Calculations on substitutional nitrogen (NC) in cubic diamond (carbon) (defect charge of -1) with HSE06 (remark: from a small supercell, whose images affect the defect strongly) yield a distance from N to C (the 3 nearest C) of 1.43 Å, a stretching force constant between N and C (the 3 nearest C) of 20.9 eV/Å², a distance from N to C (the 4th nearest C) of 2.18 Å and a stretching force constant between N and C (the 4th nearest C) of 13.7 eV/Å².